According to G₀W₀@r2SCAN, Al<sub>2</sub>GeSe (I-42d) has a calculated E<sub>g</sub>^QP (G₀W₀) of 2.10 eV.

According to G₀W₀@r2SCAN, SiS (Cmc2<sub>1</sub>) has a calculated E<sub>g</sub>^QP (G₀W₀) of 1.13 eV.